First-principles data

We ran HSE06 (relaxed in HSE06) on H_i in low-density a-InGaZnO₄ (ρ = 5.24 g/cm³) (168-atom cell, configuration 6, Fermi energy at the conduction band edge, ½H₂ reference) (remark: a learned potential made the glass; not checked against measurements; corrected for the glass's own relaxation) and found that its formation energy at the most stable site (charge +1) is -0.82 eV.

When oxygen vacancy (V_O) in amorphous indium gallium zinc oxide with In:Ga:Zn = 3:2:1 (174-atom cell, configuration 8, Fermi energy at the conduction band edge, ½O₂ reference) is calculated with HISS (remark: a learned potential made the glass; not checked against measurements), the formation energy at the most stable site (charge +2) is 3.28 eV and the formation energy at the most stable site (charge 0) is 2.52 eV.

When H_i in a-Ga₂O₃ (180-atom cell, configuration 6, Fermi energy at the conduction band edge, ½H₂ reference) is calculated with HISS (remark: a learned potential made the glass; not checked against measurements), the formation energy at the most stable site (charge +1) is -0.26 eV and the formation energy at the most stable site (charge -1, counting only the hydride at -1) is -0.16 eV.

We ran r2SCAN meta-GGA on H interstitial in 1:1:2 (In:Ga:Zn) amorphous In-Ga-Zn oxide (162-atom cell, configuration 5, Fermi energy at the conduction band edge, ½H₂ reference) (remark: a learned potential made the glass; not checked against measurements; the trap may ionise in a larger cell; includes a lasting rearrangement of the glass) and found that its formation energy at the most stable site (charge -1, as a hydroxyl beside two trapped electrons) is 0.59 eV.

We ran HSE06 (relaxed in HSE06) on oxygen vacancy (V_O) in amorphous indium gallium zinc oxide with In:Ga:Zn = 2:1:3 (162-atom cell, configuration 4, Fermi energy at the conduction band edge, ½O₂ reference) (remark: a learned potential made the glass; not checked against measurements; corrected for the glass's own relaxation) and found that its formation energy at the most stable site (charge +2) is 1.42 eV.

When an O vacancy in amorphous In-Zn oxide (In:Zn = 1:3) (153-atom sample no. 1, Fermi level at the conduction band minimum, against ½O2) is calculated with r2SCAN meta-GGA (remark: a learned potential made the glass; not checked against measurements), the formation energy at the most stable site (charge +2) is 1.94 eV and the formation energy at the most stable site (charge 0) is 2.76 eV.

We ran r2SCAN meta-GGA on an O vacancy in amorphous In-Ga-Zn oxide (In:Ga:Zn = 2:1:2) (161-atom sample no. 7, Fermi level at the conduction band minimum, against ½O2) (remark: a learned potential made the glass; not checked against measurements) and found that its formation energy at the most stable site (charge 0) is 2.43 eV.

When oxygen vacancy in amorphous Ga–Zn–O (Ga:Zn = 2:1) (168-atom cell, configuration 6, Fermi energy at the conduction band edge, ½O₂ reference) is calculated with r2SCAN meta-GGA (remark: a learned potential made the glass; not checked against measurements), the formation energy at the most stable site (charge +2) is 3.57 eV.